Within r2SCAN-D4//ωB97X-D3(BJ), the gas-phase dissociative electron attachment e⁻ + HfCp2H2 → HfCpH2 + Cp⁻ (remark: not checked against measurements) is found to have a thermochemical threshold at 0 K of 3.03 eV.

decomposition of surface-bound CN into carbon and N adatoms on Ru(101̄1) was studied in RPBE//rev-vdW-DF2 (remark: not checked against measurements), where its reaction energy with each species adsorbed separately equals -0.79 eV.

Within r²SCAN, a Ga atom (bonded to 4 O; 3.56 Å from the defect) at interstitial H (charge +1; as a hydroxyl; nearest metals In at 2.6 Å, In at 2.6 Å, In at 3.0 Å, Ga at 3.0 Å and Zn at 3.3 Å) in low-density a-InGaZnO₄ (ρ = 4.75 g/cm³) (remark: such values missed their lab check; a learned potential made the glass; the sign means little, as η is near 1) is found to have a quadrupole interaction constant C_Q of the ⁷¹Ga nucleus of 15.2 MHz and an asymmetry ηQ of the quadrupole coupling tensor of 0.98.

aq. H₂O₂ oxidation of Ge(SiH₃)(OH)₂-SiH₃ (Ge-Si bond, SiGe cluster model) (3 further explicit waters, etchant at 1 mol/L, a second alternative to the lowest path found, multistep oxidation) was studied in ωB97M-V/SMD//B3LYP-D4 (remark: this method missed its lab check; ωB97M-V's barriers for Ge and SiGe are far above those from measured etch rates), where its effective activation Gibbs energy at 25 °C (maximum rise above the lowest preceding minimum, reactants included) equals 92.1 kJ/mol.

A Ga atom (neighbours O at 1.87, 1.91, 2.00 and 2.09 Å; H at 1.59 Å; nearest metal Ga at 3.01 Å; 1.59 Å from the defect) at an O vacancy holding two H (charge 0; as two H on metals; the missing O was bonded to 1 In and 3 Ga; nearest metals Ga at 2.1 Å, Ga at 2.1 Å, In at 2.3 Å, Ga at 2.8 Å and In at 3.5 Å) in amorphous In-Ga oxide (In:Ga = 1:5) was studied in HSE06 ΔSCF on r2SCAN geometries (remark: not checked against measurements; a learned potential made the glass), where its Ga 2p BE shift vs. mean Ga BE of the defect-free film equals -0.51 eV.

S replacing C in 3C-carborundum (space group No. 216) was studied in DD-RSH-CAM (remark: this charge state isn't settled), where its nearest-neighbour S–Si distance, charge state +1 equals 2.19 Å and its distance of the S atom from the lattice site, charge +1 equals 0.01 Å.

dissociation of adsorbed CH₃N(CH₂)CHCHN(CH₂)CH₃ into adsorbed CH₃N(CH₂)CHCHN(CH₂)CH₂ and an adsorbed H atom on Ni-terminated δ-Ni₂Si(100) (axes b < a < c) was studied in optB88-vdW//rev-vdW-DF2 (remark: the same calculation in rev-vdW-DF2 missed its lab check), where its activation energy from the adsorbed reactant equals 1.14 eV.

Within r2SCAN+rVV10, HBr-covered InP(110) (0.7 HBr/nm², initially bare) (1.47 nm² cell) (remark: this method missed its lab check on level shifts) is found to have a change in the vacuum level from the unmodified surface, with potentials aligned deep in the slab of 0.29 eV.

An Al–vacancy defect pair (Al_Hf–V_O) in monoclinic hafnium dioxide (charge +2, spin 1/2, on the O site with 3 Hf at a mean 2.08 Å, about C1 symmetry, nucleus: Hf with 6 O at 2.02 to 2.18 Å, 2.13 Å from the atom with the most spin) was studied in HSE06 (remark: the isotropic part lacks core polarization), where its ¹⁷⁷Hf isotropic hyperfine parameter a_iso equals -22.6 MHz and its ¹⁷⁷Hf anisotropic hyperfine parameter b (A∥ = a + 2b) equals -0.80 MHz.

Within LDA, r-TiO₂ (rutile phase) ((001) film clamped to the lattice of RuO2, space group P42/mnm, the ideal rutile cell's axes a ≤ b, single domain at 0 K and fixed strain) (remark: the same calculation in r2SCAN+rVV10 missed its lab check; undoped rutile TiO2 comes out much too soft) is found to have an average static permittivity ⟨εs⟩ of 164, a static dielectric constant εs normal to the film plane of 206, a static dielectric tensor component εaa of 143, a static dielectric constant along b of 143 and a static permittivity εc of 206.

The reaction nPrCOOH → C4H7O2* + H* (by O-H scission, opening one of the surface's Si-N bonds; nPrCOOH = butanoic acid) on amorphous Si₃N₄ with 4.3×10¹⁴ cm⁻² NH₂ and 4.3×10¹⁴ cm⁻² NH (1.16 nm² cell) was studied in optB88-vdW//r2SCAN+rVV10 (remark: r2SCAN+rVV10 missed its lab check on barriers; its edge-sharing tetrahedra may be unusually reactive; one patch of a glass that a learned potential made; the slab has a lower form), where its activation energy from the adsorbed state equals 0.38 eV and its transition-state energy referenced to the reactants at infinite separation equals -0.80 eV.

Ru substituting for one Ti atom 0.6 Å beneath the Si/Ti-terminated (131) surface of C54 TiSi₂ (axes a < b < c) was studied in rev-vdW-DF2, where its Δz of Ru from the topmost clean-surface atoms (positive outward) equals -0.83 Å, its Ru displacement from the ideal lattice site equals 0.22 Å, its r(Ru–nearest Si) equals 2.46 Å, its net Bader charge of Ru equals -0.80 e and its largest host-lattice atomic displacement u_max equals 0.14 Å.